{"formula": "CGe4Si7", "sg": "Cm", "xc": "LDA", "density of states within about 0.4 eV of the Fermi energy [states/eV per atom]": 0.093}
{"formula": "Zr2CN", "sg": "P4/mmm", "case": "B substitutional on N (B_N), sublattice concentration 1/8", "xc": "PBE", "density of states within about 0.4 eV of the Fermi energy [states/eV per atom]": 0.217}
{"formula": "WMoPt3Al7", "sg": "P312", "xc": "LDA", "density of states within about 0.4 eV of the Fermi energy [states/eV per atom]": 0.440}
{"formula": "Ti2CuAl", "sg": "P4/mmm", "case": "Pb substituting for Al, 25% Pb", "xc": "PBEsol", "density of states within about 0.4 eV of the Fermi energy [states/eV per atom]": 1.005}
{"formula": "Hf3VO8", "sg": "C2/m", "xc": "PBEsol", "remark": "doubtful", "density of states within about 0.4 eV of the Fermi energy [states/eV per atom]": 0.278, "spin polarisation near the Fermi level [%]": 99.14}
{"formula": "bcc iron", "sg": "Im-3m", "xc": "TPSS", "density of states within about 0.4 eV of the Fermi energy [states/eV per atom]": 0.902, "spin polarisation near the Fermi level [%]": 35.49, "maximum local spin moment [Bohr magnetons]": 2.136, "experiment": "ordered moment 2.18 μB (for Fe, spin moment, 3d plus 4s, neutron diffraction)"}
{"formula": "rock-salt lanthanum arsenide", "sg": "Fm-3m", "case": "Ca substitutional on La (Ca_La), Ca doping level: 3.7%", "xc": "revPBE+D3(BJ)", "density of states within about 0.4 eV of the Fermi energy [states/eV per atom]": 0.192}
{"formula": "La2AuAgAl6", "sg": "Cmm2", "xc": "RPBE", "density of states within about 0.4 eV of the Fermi energy [states/eV per atom]": 0.284}